amorphous-phase InGaZnO<sub>4</sub>, In atom (neighbours O at 2.12, 2.14, 2.21 and 2.31 Å; H at 1.80 Å; nearest metal In at 3.14 Å; 1.8 Å from the defect) at an O vacancy holding one H (charge -1; as H on metal; the missing O was bonded to 2 In and 2 Zn; nearest metals In at 2.0 Å, Zn at 2.0 Å, In at 2.5 Å, Zn at 2.8 Å and Ga at 3.6 Å) | LAK ΔSCF on r2SCAN geometries (remark: not checked against measurements; a learned potential made the glass; it may ionize in a larger cell; metals trap two of the electrons, and in HSE06 such forms are almost never as stable as charge +1; without the cell's charged background, about 0.2 eV higher per unit of positive charge) | ΔBE(In 3d) relative to the In mean in the defect-free film: 0.34 eV